{"formula": "Ca4Ga6O14", "sg": "#160", "xc": "HSE06", "magnetization M [μB per atom]": 0.0}